DFT results

transition-state theory on RPBE with r²SCAN+rVV10's prefactor predicts that Al/Ru(0001) (single adatom) (remark: the same calculation in r2SCAN+rVV10 missed its lab check on barriers) has a jump rate per path along the easiest diffusion direction at 25 °C of 5.2e+09 s⁻¹, a jump rate per path along the easiest diffusion direction at 100 °C of 1.9e+10 s⁻¹ and a jump rate per path along the easiest diffusion direction at 250 °C of 8.8e+10 s⁻¹.
r²SCAN+rVV10 predicts that acetone adsorbed on dried amorphous SiO2, with strained, exposed Si and 1.4 free OH per nm² (molecularly adsorbed at 0.69 per nm²) (remark: one small patch, and a learned potential made the glass; the surface is metastable, as it has a lower form; at best metastable, as a reacted form is lower in r2SCAN+rVV10) has a surface preparation energy (distortion to the adsorption geometry) of 0.98 eV, an adsorbate distortion energy of 0.12 eV, an interaction energy of adsorbate and substrate frozen in their adsorbed geometries of -2.53 eV and a nonlocal dispersion contribution to the adsorption energy of -0.24 eV.
LC-ωPBE-D3(BJ)/SMD//B3LYP-D4 with no outer waters and a literature proton hydration energy gives the protolytic equilibrium [Ge(OH)2(H2O)] ⇌ [Ge(OH)3]⁻ + H⁺ in aqueous medium (remark: the same calculation in ωB97M-V/SMD missed its lab check; the method's mean absolute error on like measurements is 4.1 log units) an ionisation constant pKa at 25 °C of 7.1.
HSE06 ΔSCF on r²SCAN+rVV10 geometries predicts that a Cl atom (bonded to Al) of gaseous chlorodimethylaluminium (AlMe2Cl) (isolated gas-phase molecule) (remark: its lab check passed, but lacked some of these elements) has a binding energy E_b of the chlorine 2p3/2 level with respect to the vacuum level on a scale anchored to one measured peak of 205.33 eV and a Cl 2p3/2 binding energy shift relative to Cl bonded to H in gas-phase HCl of -2.06 eV.
DD-r²SCAN gives the scandium–vacancy complex (Sc_Ga–V_N) in hexagonal GaN (spin-polarized, total moment 0 μB at charge state +3 and 1 μB at charge state +2, not the lowest-energy structure but a metastable one at charge state +2) (remark: the pair isn't bound at some charges) a ΔQ (+3/+2) of 6.16 amu^½ Å and a maximum displacement of any atom between the q = +3 and q = +2 geometries of 0.75 Å.
a collision-limit estimate on r²SCAN-D4//PBE0-D3(BJ) predicts that the gas-phase reaction [Sc(NH2)3]2 → 2 Sc(NH2)3 (remark: not checked against measurements) has a log10 of the upper-bound first-order rate constant (s⁻¹) in the high-pressure limit at 200 °C of -9.2, a log10 of the upper-bound first-order rate constant (s⁻¹) in the high-pressure limit at 300 °C of -4.4 and a log10 of the upper-bound first-order rate constant (s⁻¹) in the high-pressure limit at 400 °C of -1.0.
RPBE + dilute-defect thermodynamics predicts that HfSi2 (space group Cmcm) (0.2 at.% excess Si) (remark: the same calculation in r2SCAN missed its lab check on diffusion in compounds; a lower path may exist) has an apparent activation energy for a-axis diffusion by the Hf vacancy mechanism at 300 °C, vacancy formation plus migration of 5.33 eV, an E_a = E_f + E_m for diffusion along [100] mediated by Si antisite-vacancy pairs at 300 °C, effective value of 3.79 eV, an effective E_a of diffusion by the divacancy mechanism at 300 °C, a direction, sum of formation and migration energies of 3.34 eV and a Q_eff (E_f + E_m) for diffusion via Hf interstitials, ∥ a, 300 °C of 7.58 eV.
ωB97M-V/SMD//B3LYP-D4 with no outer waters predicts that aqueous [Ru(C4H4O6)(H2O)3] (octahedral, singlet, ligand bound by 1 alcohol OH and 2 carboxyl O, protonated at alcohol O and coordinated alcohol O; ligand, in any protonation state: L-tartrate) has a Ru partial atomic charge (IAO) of 0.89 e, an intrinsic atomic orbital charge on the L-tartrate ligand of -1.37 e, a mean q_IAO per H₂O ligand of 0.16 e and a max q_IAO(H) of 0.434 e.
r²SCAN+rVV10 predicts that the reaction [C2H2N3]* + MoCl5 → Cl* + [C2H2N3]MoCl4 at a full inhibitor layer of 1,2,4-triazole (bound by triazole + NH2* → C2H2N3* + NH3; 3.4 per nm²) on amorphous Si3N4 with 4.3 NH2 and 4.3 NH per nm² (1.16 nm² cell) (remark: not checked against measurements; its edge-sharing tetrahedra may be unusually reactive; one patch of a glass that a learned potential made; the slab has a lower form) has a ΔE, separated reactants → adsorbed products of -0.54 eV and a ΔE_r for non-interacting reactants going to non-interacting products of 0.25 eV.
RPBE on r²SCAN geometries gives an interstitial magnesium atom in TiC (space group Fm-3m, #225) (remark: not checked against measurements; it pushes an atom of C off its site) a heat of solution of Mg from bulk magnesium of 7.02 eV.
PBEsol (partly with r²SCAN force constants) + T-matrix and Boltzmann transport gives a boron atom occupying an arsenic lattice site in cubic AlAs (-2 charge state, 1 × 10²⁰ defects per cm³, excluding phonon scattering by free carriers) (remark: the same calculation in r2SCAN missed its lab check on dopants that give free carriers; the defect's scattering is probably a little low) an average inverse phonon lifetime due to defects at 0.5 THz of 0.020 ns⁻¹, an average inverse phonon lifetime due to defects at 1 THz of 0.35 ns⁻¹, an average inverse phonon lifetime due to defects at 1.5 THz of 1.8 ns⁻¹, an average inverse phonon lifetime due to defects at 2 THz of 7.9 ns⁻¹, an average inverse phonon lifetime due to defects at 3 THz of 70 ns⁻¹ and an average inverse phonon lifetime due to defects at 4 THz of 110 ns⁻¹.
B3LYP-D4/C-PCM gives the first transition state in the aqueous cleavage of the Si-N bond of SiF3-NHSiH3 (a cluster model of silicon nitride) by F⁻ (3 further explicit waters, etchant at 1 mol/L, associative path; at this point: Si-F forms) (remark: the vibrations don't confirm a saddle) a Si–N distance to the leaving group of 1.661 Å, an absolute value of the imaginary frequency of 27 cm^-1, a Si-F distance (forming bond) of 3.151 Å and a forming bond–leaving group bond angle of 61 °.
r²SCAN+rVV10 with HSE06 band edges + a hydrogenic model with r²SCAN's band mass gives an interstitial sodium atom in 2H-WSe2 (under the most favourable growth conditions for the dopant, Δμ_Na = -1.42 eV relative to the elemental phase) (remark: a lower state may be missing; not checked against measurements) a ΔE_f(q = 0) with the Fermi energy at the VBM of 2.09 eV.
r²SCAN+rVV10 predicts that the etch reaction ScF3(s) + 3 CH4(g) → Sc(CH3)3(g) + 3 HF(g) of ScF3(s) (space group Pm-3m) has an overall reaction energy, normalized per atom removed of 11.91 eV.
TASK on r²SCAN geometries predicts that Bi-substituted Si3Ge (P-4m2, 2.08% of Ge atoms replaced, dopant density 2.5×10²⁰ cm⁻³) (ordered alloy phase, periodic dopants in the neutral charge state, undoped r2SCAN lattice vectors, spin-orbit effects omitted) (remark: the same calculation in HSE06 missed its lab check) has a calculated bandgap shift of the undoped host with the same number of added electrons and a uniform compensating background of -0.010 eV.
r²SCAN+rVV10 gives a proton bound to O at the head-to-tail 90° domain wall on (101) in tetragonal PbTiO3 (defect at (0.5, 0, 0.5) in the nonpolar prototype cell, charge +1, areal density on the wall of 1 per 89 Å²) (remark: not checked against measurements; the periodic cell distorts the wall's potential step; uncorrected for its images' field, which can attract the wall; a lower bound) a maximum cumulative energy rise as the domain wall passes the defect, easier direction of 0.153 eV and an overall activation energy for the domain wall to cross the defect, harder direction of 0.172 eV.
RPBE at r²SCAN's lattice predicts that the vacancy–hydrogen complex (V_Si–H_i) in Si-I (charge +1, C3v symmetry, local vibrational mode: the highest of 2, mainly a stretch of Si-H) has an ω_harm (64-site cell, 1 k-point) of 2090 cm^-1.
r²SCAN+rVV10 gives O_Se–V_Se complex with both defects in the same Se plane of free-standing monolayer 2H-MoSe2 (remark: a lower bound, as the guest's own compounds aren't counted; not checked against measurements) a neutral defect formation energy (Mo-rich, O from O2 gas) of -0.77 eV and a neutral defect formation energy (Se-rich, O from O2 gas) of 1.28 eV.
ωB97M-V/C-PCM//B3LYP-D4 gives rupture of the Si–O bond of Si(OH)F2-OSiH3 (a molecular model of SiO2) by H2PO4⁻-assisted water attack in aqueous medium (associative attack at 1 molar etchant, with 3 more water molecules included explicitly) (remark: this method missed its lab check) a ΔG(TS4) vs. separated reactants (Si–O cleavage, 25 °C) of 33.4 kJ mol⁻¹ and a ΔG(separated reactants → product complex) at 25 °C of 2.0 kJ mol⁻¹.
PBE0-D3(BJ)/SMD//B3LYP-D4 predicts that the aqueous cleavage of the Si-Si bond of SiH2(OH)-SiH2CH3 (a cluster model of carbon-doped silicon) by water (direct pathway with no adduct intermediate, in pure water, 3 extra water molecules treated explicitly) (remark: this method missed its lab check; the change with temperature is unreliable) has a decadic logarithm of the Eyring–Polanyi rate per bond in s⁻¹ at 80 °C in neat water of -7.6 and a decadic logarithm of the Eyring–Polanyi rate per bond in s⁻¹ at 160 °C in neat water of -5.2.
HSE06 gives an yttrium atom occupying an indium lattice site in bixbyite In2O3 (space group Ia-3, #206) (charge +1, spin 1/2, on the In site with 6 O at a mean 2.19 Å, about C2 symmetry, nucleus: O with 4 In at 2.11 to 2.25 Å, 2.9 Å from the atom with the most spin, mean of 2 alike) a ¹⁷O principal hyperfine coupling constant (smallest in magnitude) of 4.81 MHz, an oxygen-17 hyperfine interaction tensor eigenvalue with the middle absolute value of 5.05 MHz, a largest-magnitude principal value of the ¹⁷O hyperfine tensor of -9.89 MHz and a core contribution to the ¹⁷O Fermi contact term of 4.15 MHz.
PBE0-D3(BJ) predicts that the gas-phase reaction Rh(EtCp)(CO)2 + H2 → RhH(CO)2 + EtCpH (remark: not checked against measurements; the saddle lies below the separated products; oxidative addition wasn't searched) has a one-step barrier height in enthalpy at 298 K with respect to the free reactants of 136.1 kJ mol⁻¹ and an activation entropy ΔS‡ at 298 K and 1 bar, elementary step, referenced to the isolated reactants of -112 J/(mol K).
PBEsol + Boltzmann transport with a constant mean free path predicts that Heusler Rh2CuSn (space group Fm-3m) (r2SCAN structure) (remark: the same calculation in r2SCAN missed its lab check) has an ordinary low-field Hall coefficient R_H at 295 K (negative for electrons) of 4.29 ×10⁻¹⁰ m³/C.
LDA predicts that Ti-doped monoclinic ZrO2 (P21/c) with 6.25% of cation sites substituted (zero stress, one Zr30Ti2O64 special quasirandom structure (SQS)) has a mean static relative permittivity at constant strain of 20.6, a smallest principal static relative permittivity, strain-clamped of 16.4, a middle principal static relative permittivity at fixed strain of 21.5 and a largest principal static ε_r at constant strain of 23.8.
RPBE gives Ru_4 cluster on the clean W-terminated WC(0001) surface (unreacted adsorbed state) (remark: the same calculation in r2SCAN+rVV10 missed its lab check; a larger cell may hold a lower, longer shape) an energy of the heaped or upright form less the flat-lying form of 2.25 eV.
RPBE//r²SCAN+rVV10 predicts that the reaction NH3(g) → NH2* + H* (dissociative adsorption; NH2 goes to the Si atom and H to the C atom) at two bonded surface atoms (bare Si and bare C) on otherwise H-covered 4H-SiC(11-20) (1.07 nm² cell) (remark: r2SCAN+rVV10 missed its lab check on barriers) has an activation energy from the adsorbed state of 0.48 eV, an E_TS relative to separated reactants of -0.33 eV and a reverse barrier of 2.32 eV.
RPBE//rev-vdW-DF2 predicts that surface decomposition of SiClI3* to SiClI2* + I* on the Si termination of Mo3Si(110) (remark: the barrier may be too low, as DFT didn't follow the whole path) has an activation energy from the adsorbed reactant of 0.20 eV and a transition-state energy referenced to the vapor-phase reactant of -0.63 eV.
optB88-vdW//r²SCAN+rVV10 gives the reaction MoOCl4 → MoOCl3* + Cl* on bare a-HfO2 (surface cell area 1.19 nm²) (remark: not checked against measurements; one patch of a glass that a learned potential made; other bonds change too) a ΔE, separated reactants → adsorbed products of -3.21 eV.
r²SCAN+rVV10 predicts that the reaction Si-N + H2 → Si-H + H-N of one molecule with one Si-N bond in hydrogenated amorphous silicon nitride (SiN:H) with 20% H (modelled as Si44N62H26) (at one 1.78 Å bond picked for a low product, with the attacked Si bonded to 4 N, and the leaving N to 3 Si at angles of 124° and 124° to the bond, at the transition state) (remark: the glass is a bond-switching model; other bonds change too) has a Bader charge on the attacked Si atom of 3.06 e, an atoms-in-molecules (AIM) net charge of the leaving nitrogen of -2.14 e, a net Bader charge on the reacting molecule's attacking H of -0.44 e and a Bader charge q(H) of the transferred atom of 0.26 e.
harmonic transition-state theory on r²SCAN+rVV10//rev-vdW-DF2 gives surface decomposition of SiH3I* to SiH3* + I* on the Si termination of TaSi2(10-12) (remark: the same calculation in rev-vdW-DF2 missed its lab check on barriers; the surface itself rearranges; it probably has a faster way to split; the saddle is mainly another motion than the bond's breaking) a log10(k_rev/s⁻¹) at 300 °C, per site at unit coverages of -1.4.
PBEsol predicts that rutile TiO2 with 2 Sc for Ti and 1 O vacancy in 8 formula units (lowest arrangement found, (101) film clamped to the lattice of RuO2, space group P1, the ideal rutile cell's axes) (remark: the same calculation in PBEsol on the r2SCAN+rVV10 structure missed its lab check) has an optical dielectric constant along the a axis of 5.96, a b-axis optical permittivity of 5.76 and an ε_∞ (E ∥ c) of 6.46.
ωB97M-V/C-PCM//B3LYP-D4 with no outer waters gives the aqueous-phase ligand exchange [Mg(H2O)6]²⁺ + C4H4O6²⁻ → [Mg(C4H4O6)(H2O)5] + H2O (ligand, in any protonation state: L-tartrate) (remark: the same calculation in ωB97M-V/SMD missed its lab check) a log K for binding at 25 °C of 13.5.